Calculated properties

Compound  Symmetry  System  Functional  Remark  Result
zinc-blende boron nitride  -  native B interstitial, ground-state configuration in each charge state  r²SCAN  not checked against measurements  algebraically smallest eigenvalue of P_ij, the elastic dipole tensor, in the +1 charge state with E_F at the valence-band edge (positive if the crystal expands) 19.0 eV; median eigenvalue of P_ij for q = +1 and E_F = E_v (positive = lattice expansion) 19.0 eV; largest principal value of the elastic dipole tensor in charge state +1 with the Fermi level at the VBM (positive for lattice expansion) 44.7 eV
clean (0001) facet of Ru  -  reaction RuCp2 → C10H9Ru* + H* (by C-H scission; RuCp2 = bis(cyclopentadienyl)ruthenium) at a full inhibitor layer of pyridine (bound by pyridine → pyridine*; 2.5 per nm²), less one molecule per cell,, 1.57 nm² periodic slab, gas held at 10 Pa  transition-state theory on optB88-vdW//r2SCAN+rVV10  not checked against measurements; from a constrained structure, not a true saddle; with estimated vibrations  Arrhenius E_a of the reaction from the adsorbed state at 250 °C 0.18 eV; log10[k(250 °C)/s⁻¹] for the adsorbed precursor state reacting 11.3; log10(k_−1/s⁻¹) for the reverse step at 250 °C 7.7; base-10 logarithm of the reactive sticking coefficient, 250 °C 0.0
monoclinic ZrO2  P21/c  N on O's site, charge 0, spin 1/2, on the O site with 3 Zr at a mean 2.09 Å, about C1 symmetry, nucleus: O with 3 Zr at 2.05 to 2.15 Å, 2.83 Å from the atom with the most spin  HSE06  this charge is never the stable one  ¹⁷O hyperfine coupling (A_xx + A_yy + A_zz)/3 -5.57 MHz; A_dip(¹⁷O) (A∥ = A_iso + 2A_dip) -4.15 MHz; spin-up minus spin-down electron count in the atom's Voronoi cell 0.024 electrons; PAW-sphere s spin population of the atom 0.001 electrons; integrated p spin density inside the atomic PAW sphere 0.020 electrons
amorphous InGaZnO4 generated with a cooling rate of 3 K/ps  -  O atom (bonded to 2 In and 1 Zn at 1.94 to 2.10 Å) (the higher in coupling of 2 such), sample 3, generated by quenching, no defect introduced  HSE06 on r2SCAN geometries  such values missed their lab check; a learned potential made the glass  oxygen-17 quadrupolar coupling C_Q 6.02 MHz